crystal & system & method & remark & result \\
\hline
free-standing α-PbO$_2$-type (Pbcn) GeO$_2$(001) slab with 2 cation layers & indexed on a 4.3 × 5.3 × 4.8 Å cell, bare & r2SCAN+rVV10 & not checked against measurements; the film left that phase as it relaxed, and what it became depends on the search & effective CN in cation plane 1, numbered from the surface inward and averaged over both faces 4.0 \\
pseudomorphic Pd on Al(100) & - & r2SCAN+rVV10 & this method missed its lab check on wetting & average energy per atom to desorb the whole first monolayer as free atoms 5.45 eV; subsurface burial energy of the first monolayer, per atom (negative if burial is favored) -0.38 eV \\
a-In–Ga–Zn–O with cation ratio In:Ga:Zn = 4:2:3 & Zn atom (bonded to 4 O at 1.90 to 2.02 Å), defect-free, quenched sample 5 & DFT (r2SCAN) & such values missed their lab check; a learned potential made the glass & zinc-67 quadrupolar coupling C_Q -15.2 MHz; electric field gradient asymmetry parameter 0.24 \\
aqueous oxidation of the Si-H bond of SiH(SiH3)2-H (a cluster model of silicon) by H2O2 with H3O⁺ & 3 further explicit waters, etchant at 1 mol/L, its parts already together, one-step oxidation & ωB97M-V/SMD//B3LYP-D4 & this method missed its lab check; probably too high, as this functional overestimates saddles with a long O-O bond & relative Gibbs free energy of the TS (separated reactants = 0, 25 °C, forms Si-O and H-O, breaks Si-H and O-O, transfers 2 H) 144.6 kJ mol⁻¹ \\